Ba2SrAg2 (space group P4/mbm, tetragonal) was studied in DFT-r2SCAN, where its imaginary part of the dielectric constant due to interband transitions at 3 eV equals 5.3 and its imaginary part of the dielectric constant due to interband transitions at 5 eV equals 2.6.
Ba2RuAuN (space group P4/mmm, tetragonal) was studied in r2SCAN+rVV10, where its imaginary part of the dielectric constant due to interband transitions at 3 eV equals 6.8 and its imaginary part of the dielectric constant due to interband transitions at 5 eV equals 5.3.
Within DFT-r2SCAN, Nb3V3Sb2 (space group Pmm2) is found to have an imaginary part of the dielectric constant due to interband transitions at 3 eV of 19 and an imaginary part of the dielectric constant due to interband transitions at 5 eV of 8.3.
Y4As2PTe (space group P2/m) was studied in r2SCAN+rVV10, where its imaginary part of the dielectric constant due to interband transitions at 0.5 eV equals 2.2, its imaginary part of the dielectric constant due to interband transitions at 0.75 eV equals 0.74, its imaginary part of the dielectric constant due to interband transitions at 1 eV equals 0.26, its imaginary part of the dielectric constant due to interband transitions at 1.25 eV equals 0.21, its imaginary part of the dielectric constant due to interband transitions at 1.5 eV equals 2.0 and its imaginary part of the dielectric constant due to interband transitions at 2 eV equals 5.3.
SrNiAgGe2 (space group I-4m2) was studied in DFT-r2SCAN, where its imaginary part of the dielectric constant due to interband transitions at 0.5 eV equals 35, its imaginary part of the dielectric constant due to interband transitions at 0.75 eV equals 18, its imaginary part of the dielectric constant due to interband transitions at 1 eV equals 13, its imaginary part of the dielectric constant due to interband transitions at 1.25 eV equals 11, its imaginary part of the dielectric constant due to interband transitions at 1.5 eV equals 9.7 and its imaginary part of the dielectric constant due to interband transitions at 2 eV equals 8.0.
Within DFT-r2SCAN, MgRhZn4 (space group Pmma, orthorhombic) is found to have an imaginary part of the dielectric constant due to interband transitions at 3 eV of 16 and an imaginary part of the dielectric constant due to interband transitions at 5 eV of 5.1.
Ca2IrZn3 (space group P6_3/mmc, hexagonal) was studied in DFT-r2SCAN, where its imaginary part of the dielectric constant due to interband transitions at 0.5 eV equals 51, its imaginary part of the dielectric constant due to interband transitions at 0.75 eV equals 43, its imaginary part of the dielectric constant due to interband transitions at 1 eV equals 41, its imaginary part of the dielectric constant due to interband transitions at 1.25 eV equals 34, its imaginary part of the dielectric constant due to interband transitions at 1.5 eV equals 18 and its imaginary part of the dielectric constant due to interband transitions at 2 eV equals 12.
Sc2VNi9 (space group P4/mmm, tetragonal) was studied in DFT-r2SCAN, where its imaginary part of the dielectric constant due to interband transitions at 3 eV equals 20 and its imaginary part of the dielectric constant due to interband transitions at 5 eV equals 8.4.
Ba2Ag3Zn4Al (space group P-4m2, tetragonal) was studied in DFT-r2SCAN, where its imaginary part of the dielectric constant due to interband transitions at 3 eV equals 5.7 and its imaginary part of the dielectric constant due to interband transitions at 5 eV equals 3.9.
Ag3GeI2F6 (space group C2/m) was studied in DFT-r2SCAN, where its imaginary part of the dielectric constant due to interband transitions at 0.5 eV equals 6.6, its imaginary part of the dielectric constant due to interband transitions at 0.75 eV equals 4.5, its imaginary part of the dielectric constant due to interband transitions at 1 eV equals 2.0, its imaginary part of the dielectric constant due to interband transitions at 1.25 eV equals 0.63, its imaginary part of the dielectric constant due to interband transitions at 1.5 eV equals 0.74 and its imaginary part of the dielectric constant due to interband transitions at 2 eV equals 0.71.
MgCu9Sb2 (space group R-3m, rhombohedral) was studied in DFT-r2SCAN, where its imaginary part of the dielectric constant due to interband transitions at 3 eV equals 10 and its imaginary part of the dielectric constant due to interband transitions at 5 eV equals 6.2.
K6InS4 (space group P6_3mc, hexagonal) was studied in r2SCAN+rVV10, where its imaginary part of the dielectric constant due to interband transitions at 0.5 eV equals 18, its imaginary part of the dielectric constant due to interband transitions at 0.75 eV equals 5.5, its imaginary part of the dielectric constant due to interband transitions at 1 eV equals 2.1, its imaginary part of the dielectric constant due to interband transitions at 1.25 eV equals 0.82, its imaginary part of the dielectric constant due to interband transitions at 1.5 eV equals 0.93 and its imaginary part of the dielectric constant due to interband transitions at 2 eV equals 0.66.
IrPd3Sn4 (space group Pm) was studied in DFT-r2SCAN, where its imaginary part of the dielectric constant due to interband transitions at 3 eV equals 14 and its imaginary part of the dielectric constant due to interband transitions at 5 eV equals 9.1.
Within DFT-r2SCAN, BaAu4In2 (space group I4/mmm, tetragonal) is found to have an imaginary part of the dielectric constant due to interband transitions at 0.5 eV of 72, an imaginary part of the dielectric constant due to interband transitions at 0.75 eV of 69, an imaginary part of the dielectric constant due to interband transitions at 1 eV of 46, an imaginary part of the dielectric constant due to interband transitions at 1.25 eV of 37, an imaginary part of the dielectric constant due to interband transitions at 1.5 eV of 32 and an imaginary part of the dielectric constant due to interband transitions at 2 eV of 20.
Within DFT-r2SCAN, CeW2Si2C (space group P4/mmm) is found to have an imaginary part of the dielectric constant due to interband transitions at 3 eV of 15 and an imaginary part of the dielectric constant due to interband transitions at 5 eV of 9.5.
SrMgPtGa2 (space group Imm2, orthorhombic) was studied in DFT-r2SCAN, where its imaginary part of the dielectric constant due to interband transitions at 3 eV equals 9.6 and its imaginary part of the dielectric constant due to interband transitions at 5 eV equals 4.7.
Th3Co3Sb4 (space group I-43d, cubic) was studied in DFT-r2SCAN, where its imaginary part of the dielectric constant due to interband transitions at 0.5 eV equals 29, its imaginary part of the dielectric constant due to interband transitions at 0.75 eV equals 21, its imaginary part of the dielectric constant due to interband transitions at 1 eV equals 13, its imaginary part of the dielectric constant due to interband transitions at 1.25 eV equals 12, its imaginary part of the dielectric constant due to interband transitions at 1.5 eV equals 16 and its imaginary part of the dielectric constant due to interband transitions at 2 eV equals 16.
Ta2MnCo (space group Fm-3m) was studied in DFT-r2SCAN, where its imaginary part of the dielectric constant due to interband transitions at 3 eV equals 25 and its imaginary part of the dielectric constant due to interband transitions at 5 eV equals 13.
Within DFT-r2SCAN, La2Ni3OsSi4 (space group P-4m2, tetragonal) is found to have an imaginary part of the dielectric constant due to interband transitions at 0.5 eV of 50, an imaginary part of the dielectric constant due to interband transitions at 0.75 eV of 43, an imaginary part of the dielectric constant due to interband transitions at 1 eV of 33, an imaginary part of the dielectric constant due to interband transitions at 1.25 eV of 26, an imaginary part of the dielectric constant due to interband transitions at 1.5 eV of 19 and an imaginary part of the dielectric constant due to interband transitions at 2 eV of 17.
Within DFT-r2SCAN, Cu6Au5In (space group Cmmm, orthorhombic) is found to have an imaginary part of the dielectric constant due to interband transitions at 3 eV of 8.0 and an imaginary part of the dielectric constant due to interband transitions at 5 eV of 5.1.
Within DFT-r2SCAN, ZrTa2 (space group Fd-3m) is found to have an imaginary part of the dielectric constant due to interband transitions at 3 eV of 23 and an imaginary part of the dielectric constant due to interband transitions at 5 eV of 11.
Within DFT-r2SCAN, LaPtAuSn2 (space group P4/nmm) is found to have an imaginary part of the dielectric constant due to interband transitions at 0.5 eV of 35, an imaginary part of the dielectric constant due to interband transitions at 0.75 eV of 28, an imaginary part of the dielectric constant due to interband transitions at 1 eV of 18, an imaginary part of the dielectric constant due to interband transitions at 1.25 eV of 15, an imaginary part of the dielectric constant due to interband transitions at 1.5 eV of 17 and an imaginary part of the dielectric constant due to interband transitions at 2 eV of 17.
Within DFT-r2SCAN, Sr-122 (space group I4/mmm, tetragonal) is found to have an imaginary part of the dielectric constant due to interband transitions at 0.5 eV of 6.4, an imaginary part of the dielectric constant due to interband transitions at 0.75 eV of 6.9, an imaginary part of the dielectric constant due to interband transitions at 1 eV of 5.8, an imaginary part of the dielectric constant due to interband transitions at 1.25 eV of 10, an imaginary part of the dielectric constant due to interband transitions at 1.5 eV of 22 and an imaginary part of the dielectric constant due to interband transitions at 2 eV of 16.
Ni2CuIn (space group I4/mmm, tetragonal) was studied in DFT-r2SCAN, where its imaginary part of the dielectric constant due to interband transitions at 0.5 eV equals 18, its imaginary part of the dielectric constant due to interband transitions at 0.75 eV equals 26, its imaginary part of the dielectric constant due to interband transitions at 1 eV equals 27, its imaginary part of the dielectric constant due to interband transitions at 1.25 eV equals 24, its imaginary part of the dielectric constant due to interband transitions at 1.5 eV equals 19 and its imaginary part of the dielectric constant due to interband transitions at 2 eV equals 12.
Within DFT-r2SCAN, V2Cr3Ge (space group P6_3/mmc, hexagonal) is found to have an imaginary part of the dielectric constant due to interband transitions at 0.5 eV of 75, an imaginary part of the dielectric constant due to interband transitions at 0.75 eV of 56, an imaginary part of the dielectric constant due to interband transitions at 1 eV of 60, an imaginary part of the dielectric constant due to interband transitions at 1.25 eV of 53, an imaginary part of the dielectric constant due to interband transitions at 1.5 eV of 45 and an imaginary part of the dielectric constant due to interband transitions at 2 eV of 32.
Within DFT-r2SCAN, YPtAl (space group Pnma, orthorhombic) is found to have an imaginary part of the dielectric constant due to interband transitions at 0.5 eV of 48, an imaginary part of the dielectric constant due to interband transitions at 0.75 eV of 45, an imaginary part of the dielectric constant due to interband transitions at 1 eV of 45, an imaginary part of the dielectric constant due to interband transitions at 1.25 eV of 30, an imaginary part of the dielectric constant due to interband transitions at 1.5 eV of 21 and an imaginary part of the dielectric constant due to interband transitions at 2 eV of 13.
Within DFT-r2SCAN, BaAg2Ga5 (space group Immm) is found to have an imaginary part of the dielectric constant due to interband transitions at 0.5 eV of 77, an imaginary part of the dielectric constant due to interband transitions at 0.75 eV of 53, an imaginary part of the dielectric constant due to interband transitions at 1 eV of 44, an imaginary part of the dielectric constant due to interband transitions at 1.25 eV of 45, an imaginary part of the dielectric constant due to interband transitions at 1.5 eV of 31 and an imaginary part of the dielectric constant due to interband transitions at 2 eV of 23.
Within DFT-r2SCAN, TiMnPt6 (space group P4/mmm, tetragonal) is found to have an imaginary part of the dielectric constant due to interband transitions at 0.5 eV of 20, an imaginary part of the dielectric constant due to interband transitions at 0.75 eV of 33, an imaginary part of the dielectric constant due to interband transitions at 1 eV of 38, an imaginary part of the dielectric constant due to interband transitions at 1.25 eV of 43, an imaginary part of the dielectric constant due to interband transitions at 1.5 eV of 36 and an imaginary part of the dielectric constant due to interband transitions at 2 eV of 39.
Within DFT-r2SCAN, Sc2AgAl2 (space group P4/mbm) is found to have an imaginary part of the dielectric constant due to interband transitions at 0.5 eV of 62, an imaginary part of the dielectric constant due to interband transitions at 0.75 eV of 40, an imaginary part of the dielectric constant due to interband transitions at 1 eV of 26, an imaginary part of the dielectric constant due to interband transitions at 1.25 eV of 23, an imaginary part of the dielectric constant due to interband transitions at 1.5 eV of 19 and an imaginary part of the dielectric constant due to interband transitions at 2 eV of 18.
Within DFT-r2SCAN, Hf3Sn (space group P6_3/mmc, hexagonal) is found to have an imaginary part of the dielectric constant due to interband transitions at 0.5 eV of 58, an imaginary part of the dielectric constant due to interband transitions at 0.75 eV of 50, an imaginary part of the dielectric constant due to interband transitions at 1 eV of 36, an imaginary part of the dielectric constant due to interband transitions at 1.25 eV of 38, an imaginary part of the dielectric constant due to interband transitions at 1.5 eV of 30 and an imaginary part of the dielectric constant due to interband transitions at 2 eV of 18.
Within DFT-r2SCAN, Ta6NiRh (space group Pm-3) is found to have an imaginary part of the dielectric constant due to interband transitions at 0.5 eV of 102, an imaginary part of the dielectric constant due to interband transitions at 0.75 eV of 64, an imaginary part of the dielectric constant due to interband transitions at 1 eV of 64, an imaginary part of the dielectric constant due to interband transitions at 1.25 eV of 51, an imaginary part of the dielectric constant due to interband transitions at 1.5 eV of 53 and an imaginary part of the dielectric constant due to interband transitions at 2 eV of 37.
HoP (space group Fm-3m) was studied in DFT-r2SCAN, where its imaginary part of the dielectric constant due to interband transitions at 3 eV equals 8.7 and its imaginary part of the dielectric constant due to interband transitions at 5 eV equals 8.8.